Simulation summary

compound, space group, system, functional, remark, result
(100) rutile-type CrO2 surface, -, 6.6 Å thick film, PBEsol, -, specific surface energy 1.18 J/m2
Sb2Se2Te, R3m, "sheet, 2 layers", r2SCAN+D3(BJ), doubtful, VBM depth below vacuum 4.60 eV